Crystal	Space group	Case	Functional	Remark	Result
β-gallium(III) oxide	C2/m, no. 12	palladium incorporated on the gallium sublattice, on Ga bonded to 6 O at 2.00 Å on average, magnetization 1 μB per cell at charge 0 and 2 μB per cell at charge -1	DD-r2SCAN	the host also self-traps holes; such values missed their lab check	vertical emission energy for radiative capture of a hole by the defect in charge state -1 2.21 eV; vertical excitation energy from the VBM to the defect level, initial charge state 0 4.91 eV
amorphous indium gallium oxide with an atomic In:Ga ratio of 1:1	-	O atom (bonded to 2 Ga; 2.33 Å from the defect) at an O vacancy with one H 2.5 Å away (charge -1; as H on metal; the missing O was bonded to 3 In; the metals nearest to the vacant site are In at 1.6 Å, In at 1.9 Å, In at 2.2 Å, Ga at 3.2 Å and In at 3.5 Å)	LAK on r2SCAN geometries	such values missed their lab check; a learned potential made the glass; metals trap two of the electrons, and in HSE06 such forms are almost never as stable as charge +1	electric quadrupole coupling constant C_Q of the O-17 nucleus -5.66 MHz
Hf0.5Zr0.5O2/SiO2/Si(001)	-	O vacancy (charge +2; 1.7 Å into the amorphous SiO2 from the SiO2/Hf0.5Zr0.5O2 interface nearest the channel's lower face; nearest its centre are O at 2.4 Å, Si at 2.5 Å and O at 2.6 Å) in a stack	PBEsol on HSE06 geometries	atoms' shifts narrowly missed their lab check; one small model of the interface	defect-induced O 1s core-level binding energy shift (initial-state approximation, mean of 2 atoms at 2.8 Å from the defect centre) 0.27 eV; defect-induced initial-state Si 2p core-level shift for one atom 2.9 Å from the defect center 0.17 eV; defect-induced initial-state O 1s core-level shift for one atom 3.0 Å from the defect center 0.43 eV; defect-induced O 1s XPS binding energy shift in the initial-state approximation for the one atom of the lower-valued of 2 types located 3.1 Å from the center of the defect 0.13 eV; defect-induced O 1s core-level binding energy shift (initial-state approximation, single atom at 3.1 Å from the defect centre, higher-valued of 2 groups there) 0.53 eV; defect-induced initial-state O 1s core-level shift for one atom 3.2 Å from the defect center 0.19 eV
otherwise hydrogen-covered GaN(0001) surface	-	reaction SiH2Cl2(g) + NH2* → NH(SiH2Cl)* + HCl(g) (exchange with a surface group; the molecule's Si atom gives one of its own H atoms to the leaving group, and takes the surface's) at a surface Ga atom, H coverage of 3/4 monolayer, adjacent Ga-H group, surface supercell of 1.05 nm²	HSE06-D3(BJ)//r2SCAN+rVV10	not checked against measurements; a barrierless path may exist; a higher saddle may lie on the way; other bonds change too; the products lie above the transition state; the saddle covers only a later part of the step; the surface rearranged as it relaxed	activation energy from the start of the reaction path 1.74 eV; ΔE‡ measured from the infinitely separated reactants -0.59 eV
alpha-quartz silicon dioxide	-	oxygen vacancy defect complexed with carbon incorporated on the silicon sublattice, net magnetization 0 μB (q = 0), 1 μB (q = -1), metastable geometry for q = -1	DD-r2SCAN + one-dimensional multiphonon theory with HSE06 coupling	from an extrapolated curve; such values missed their lab check badly, and real capture can be far faster	electron capture cross-section σn at 300 K via direct multiphonon emission, defect charge q = 0 before capture 1.1e-14 cm²
clean β-Si3N4(0001) slab	-	C atom (in CF2; bonded to 2 F, and to N of the surface) of reacted CF4 (split into CF2 (on N) and 2 × F (on Si)), coverage 0.67 × 10¹⁴ cm⁻²	r2SCAN on r2SCAN+rVV10 geometries	the surface is metastable, as it has a lower form; other products may be lower; less sure, as electrons probably drifted into a level that the hole pulls down	QTAIM charge of C in the presence of the core hole, including the hole's charge 0.87 e; increase in the adsorbate's Bader electron population with the core hole (an overestimate of the charge transfer) 1.51
sapphire (aluminum oxide)	-	ruthenium interstitial, charge -1, spin 1/2, about C1 symmetry, nucleus: O with 3 Al at 1.83 to 1.93 Å and 1 Ru at 2.25 Å, 2.25 Å from the atom with the most spin	r2SCAN on HSE06 geometries	this charge is never the stable one	¹⁷O quadrupolar coupling constant CQ 1.86 MHz; spin density integrated over the atom's Voronoi cell 0.082 electrons
H_i defect in amorphous Sn-Zn oxide, cation ratio Sn:Zn = 1:2	-	18 sampled electron trap sites, EF at the CBM	DFT-HSE06	a learned potential made the glass; not checked against measurements	sites stable in the +1 charge state, as a share of all sites 100 %
Al(CH3)2(Cp)* → Al(CH3)(Cp)* + CH3* on the Al/Ru-terminated RuAl(110) surface	-	-	harmonic transition-state theory on r2SCAN+rVV10//rev-vdW-DF2	the same calculation in rev-vdW-DF2 missed its lab check on barriers; an adsorbate's ring lies on the surface, and has nearly left its metal; no saddle was found on the path; the slab's lower magnetic state isn't used	log10(kf/s⁻¹) at 200 °C 12.5; log10(kf/s⁻¹) at 300 °C 12.8; log10(kf/s⁻¹) at 400 °C 13.1; log10 of the backward rate constant in site⁻¹ s⁻¹ at 300 °C and unit coverages 12.0
amorphous In-Ga oxide (In:Ga = 1:2)	-	In atom (neighbours O at 2.14, 2.15, 2.20 and 2.22 Å; H at 2.42 Å; nearest metal Ga at 3.02 Å; 2.26 Å from the defect) with the most spin in its sphere at an O vacancy holding one H (charge 0; as H on metal; the missing O was bonded to 1 In and 3 Ga; nearest metals Ga at 1.4 Å, Ga at 2.2 Å, In at 2.3 Å, Ga at 2.7 Å and Ga at 3.3 Å)	DFT-r2SCAN	not checked against measurements; a learned potential made the glass; it may ionize in a larger cell; this method's Ga and In couplings were 30 to 70% too small in two measured radicals; the isotropic part lacks core polarization; this form is never the stable one in HSE06	¹¹⁵In hyperfine tensor average (Axx + Ayy + Azz)/3 5629 MHz; A_min(¹¹⁵In) (hyperfine principal value of smallest magnitude) 5557 MHz; ¹¹⁵In HFCC (intermediate-magnitude principal component) 5561 MHz; A_max(¹¹⁵In) (hyperfine principal value of largest magnitude) 5769 MHz
gas-phase dissociation ZnMe2(NHMe2) → ZnMe2 + HNMe2	-	-	CCSD(T)//ωB97X-D3(BJ)	not checked against measurements	bond dissociation energy at 0 K 0.49 eV
amorphous In-Ga-Zn oxide (In:Ga:Zn = 2:1:3)	-	defect-free	HSE06 on r2SCAN geometries	such values missed their lab check; a learned potential made the glass	mean size of the quadrupole coupling C_Q of ⁶⁷Zn, highest of 7 quenched samples 23.7 MHz; 1σ scatter of the mean absolute C_Q = e²qQ/h of ⁶⁷Zn over 7 quenched samples 1.6 MHz; gallium-71 mean absolute C_Q (average of 7 quenched samples) 15.6 MHz; average magnitude of the ⁷¹Ga quadrupole coupling constant C_Q, minimum of 7 quenched samples 14.1 MHz; mean size of the quadrupole coupling C_Q of ⁷¹Ga, highest of 7 quenched samples 17.4 MHz; 1σ scatter of the mean absolute C_Q = e²qQ/h of ⁷¹Ga over 7 quenched samples 1.2 MHz
Si–O bond cleavage in Si(OH)2F-OSi(OH)3 (a cluster model of SiO2) by HF in aqueous solution	-	associative attack at 1 molar etchant, with 4 more water molecules included explicitly	r2SCAN-D4/SMD//B3LYP-D4	this method missed its lab check	free energy of activation ΔG_act (25 °C, max. rise from reactants or any prior minimum) 34.4 kJ/mol; log10 of the pseudo-first-order Eyring rate constant per bond in s⁻¹ at 25 °C and 1 mol/L etchant 6.8
beryllium telluride	F-43m, no. 216	(111)[1-10] shear loading, all other σij = 0	RPBE	-	shear component of the Cauchy stress at an imposed shear strain of 38.5% 7.25 GPa; shear component of the Cauchy stress at an imposed shear strain of 40.2% 6.99 GPa
surface step SiH3Cl* → SiH3* + Cl* on the Ni termination of δ-Ni2Si(100) (cell axes b < a < c) covered beforehand with 2.9 PF3 per nm²	-	surface cell area 1.05 nm²	r2SCAN+rVV10//rev-vdW-DF2	not checked against measurements; an adsorbed state may be short-lived; it may split as it lands; the layer rearranges into a higher form than its reference, and a lower one may exist	energy of reaction with all species adsorbed separately -0.52 eV
cubic diamond (carbon)	-	substitutional copper impurity, q = -1, 2 unpaired spins	HSE06 (partly with r2SCAN force constants) + T-matrix	not checked against measurements; leaves out scattering by the defect's spin or reorientation; rough, as its spin state depends on the k-points	first (lowest) phonon-scattering resonance frequency, from phase shifts, whether sharp or broad 6.3 THz
reaction MoOF4* + Zn* → MoOF3* + ZnF* on Mo(110) precovered with 14.3 Zn per nm²	-	surface cell area 1.12 nm²	harmonic transition-state theory on r2SCAN+rVV10//rev-vdW-DF2	the same calculation in rev-vdW-DF2 missed its lab check on clean surfaces' barriers; the barrier may be too low, as DFT didn't follow the whole path; DFT didn't follow the whole path; may be too fast, as any rise to the separated fragments isn't counted	log10 k_fwd (s⁻¹ per site, unit coverages) at 200 °C 10.7; log10 k_fwd (s⁻¹ per site, unit coverages) at 300 °C 11.1; log10 k_fwd (s⁻¹ per site, unit coverages) at 400 °C 11.3
polar orthorhombic (Pca21) HfO2 with La on 6.25% of the cation sites and V on 6.25% of the cation sites	-	fully relaxed, single Hf28La2V2O64 SQS	r2SCAN+rVV10	-	mass density ρ 9.793 g/cm^3; effective IR-active phonon frequency 255 cm^-1
hydrogenated amorphous silicon (a-Si:H) containing 10% hydrogen (H12Si108 supercell)	-	reaction Si-H + CH3OH → Si-OCH3 + H2 of one molecule with one Si-H bond, at one 1.5 Å bond picked as typical, with the attacked Si bonded to H at 1.50, Si at 2.33, Si at 2.35 and Si at 2.48 Å, and the leaving H to 1 Si, in the product	r2SCAN+rVV10	a learned potential made the glass	Bader charge on the attacked Si atom 0.75 e; Bader charge on the O atom of the molecule -1.37 e
titanium diboride	P6/mmm, no. 191	osmium incorporated on the titanium sublattice, chemical potentials bounded by the elemental phases or spontaneous vacancy formation, competing compounds not considered	optB86b-vdW on r2SCAN geometries	not checked against measurements; may not be converged with the cell's size	heat of solution of bulk osmium at the Ti-rich limit 4.46 eV; heat of solution of bulk osmium at the B-rich limit 1.17 eV
bixbyite indium(III) oxide	Ia-3, no. 206	iridium incorporated on the indium sublattice, on In bonded to 6 O at 2.18 Å on average, magnetization 2 μB per cell at charge +2 and 1 μB per cell at charge +1	DD-r2SCAN + one-dimensional multiphonon theory with HSE06 coupling	the host also self-traps holes; from an extrapolated curve; the repulsion is overstated; depends on where the coupling is taken; such values missed their lab check badly, and real capture can be far faster	direct multiphonon-emission cross section for valence-band hole capture at 300 K, q = +1 4.9e-23 cm²
rock-salt lead(II) selenide	-	chlorine interstitial	DD-RSH-CAM	the guest may have taken a host atom's site	Cl–Se nearest-neighbour bond length for charge +1 2.81 Å
reaction IrCp(CO)2* → Ir(cyclo[CCHCHCHCH])(CO)2* + H* on Ir(211) precovered with 5.5 H per nm²	-	surface cell area 1.82 nm²	optB88-vdW//rev-vdW-DF2	the same calculation in rev-vdW-DF2 missed its lab check on clean surfaces' barriers; an adsorbate's ring lies on the surface, and has nearly left its metal	forward barrier Ea,fwd, referenced to the adsorbed reactant 0.72 eV
tantalum mononitride	P-62m, no. 189	(0001) face, ε-phase structure, 17.5 Å slab, relaxed in the 1×1 cell, a cut that shares one atomic plane's atoms between the two sides, with N outermost on one side and Ta and N on the other, on the side cut with N outermost, for the outermost N atom	DFT-r2SCAN	r2SCAN probably overstates the clean faces' magnetism	z − z_bulk (z along the outward surface normal) -0.20 Å; in-plane shift Δr∥ from the bulk lattice site 0.69 Å; net Bader charge -1.32 e; d_min(N-Ta) 1.911 Å; magnetic moment on the atom 0.02 μ_B
p(2×2) asymmetric-dimer reconstruction of clean Ge(100)	-	O atom (bonded to Mo) of intact adsorbed MoOCl4, coverage 0.78 × 10¹⁴ cm⁻²	PBEsol ΔSCF on r2SCAN+rVV10 geometries	its lab check passed, but had no case like this; at best metastable, as a reacted form is lower; less sure, as electrons probably drifted into a level that the hole pulls down	EB(O 1s) (adsorbate-free surface E_vac = 0, calibrated to one experimental line) 536.66 eV
reaction Ru(Me-amd)2(CO)2* + O* → Ru(CH3NC(CH3)NCH2)(Me-amd)(CO)2* + OH* on Ru(0001) precovered with 5.0 O per nm²	-	1.59 nm² cell, Me-amd: N,N'-dimethylacetamidinate	harmonic transition-state theory on RPBE//rev-vdW-DF2	may be too fast, as any rise to the separated fragments isn't counted	log10 k_fwd (s⁻¹ per site, unit coverages) at 200 °C -2.3; log10 k_fwd (s⁻¹ per site, unit coverages) at 300 °C 0.3; log10 k_fwd (s⁻¹ per site, unit coverages) at 400 °C 2.1
M-phase (P21/c) Hf0.5Zr0.5O2 (001) film with 6 layers of metal ions and vacuum on both sides	-	Hf and Zr in alternate planes, 2×1 cell, bare, doped with 1 N for O and 1 F for O per 53 Å² cell, dopants in the second cation layer at the face with the lower vacuum level before doping	r2SCAN on r2SCAN+rVV10 geometries	not checked against measurements	solution energy of N taking up HF and NH3 and giving off H2O 1.838 eV per N; dopant-induced change in the vacuum energy difference across the slab (surface with higher E_vac before doping minus the opposite surface) 0.39 eV
anatase titania	-	nitrogen incorporated on the oxygen sublattice complexed with aluminum incorporated on the titanium sublattice, charge +1, spin 1/2, about Cs symmetry, nucleus: O with 1 Al at 1.89 Å and 2 Ti at 1.90 to 1.96 Å, 2.66 Å from the atom with the most spin, mean of 2 alike	r2SCAN on HSE06 geometries	-	¹⁷O quadrupolar coupling constant CQ -0.90 MHz; spin density integrated over the atom's Voronoi cell 0.014 electrons
polar orthorhombic hafnia	Pca21, no. 29	oxygen vacancy defect complexed with titanium incorporated on the hafnium sublattice, charge -2, spin 1, on the O site with 4 Hf at a mean 2.18 Å, about C1 symmetry, nucleus: Hf with 6 O at 2.03 to 2.23 Å, 3.72 Å from the atom with the most spin	DFT-HSE06	hardly checked against measurements for such a metal; the electron may be partly the host's own; the isotropic part lacks core polarization	isotropic hyperfine coupling constant of ¹⁷⁷Hf 6.44 MHz; axial part (A∥ − A_iso)/2 of the ¹⁷⁷Hf hyperfine tensor 0.68 MHz
amorphous-phase Sc2O3	-	one Ar atom, lowest-energy site in one cell, centered 2.08 Å from the nearest atom of the pristine glass, shortest contact Ar–O 2.66 Å	PBE0-D3(BJ) on r2SCAN+rVV10 geometries	not checked against measurements; a learned potential made the glass; bonds of the glass change	insertion energy (from the gas phase, negative when bound) 1.21 eV
CuAl2	I4/mcm	randomly placed S atoms on Al sites, 11.9 per 100 lattice sites, or 18% of the Al sites	LDA on PBEsol geometries	the lattice partly rebuilt itself on relaxing	N(EF) 0.29 states/(eV atom)
zircon-type hafnium orthosilicate	-	bismuth incorporated on the hafnium sublattice, N↑ − N↓ equivalent to 1 μB at q = 0 and 0 μB at q = -1	DD-r2SCAN	such values missed their lab check	Franck–Condon energy EFC in final charge state 0, from the ground-state geometry of initial charge state -1 0.97 eV; SHR in charge state 0, from the geometry of charge state -1 16; accepting-mode phonon energy ħΩ for charge state 0, along the 0/-1 configuration coordinate 51 meV; Franck–Condon energy EFC in final charge state -1, from the ground-state geometry of initial charge state 0 1.06 eV; SHR in charge state -1, from the geometry of charge state 0 18; accepting-mode phonon energy ħΩ for charge state -1, along the 0/-1 configuration coordinate 51 meV